Calculated properties

compound; space group; method; result
La2Ni2In; Pbam; r²SCAN; "elastic stiffness C44 32.2 GPa; elastic stiffness C55 34.0 GPa; elastic stiffness C66 30.7 GPa"
CaLa2Se3; P-3m1; HSE; calculated bandgap energy 0.0 eV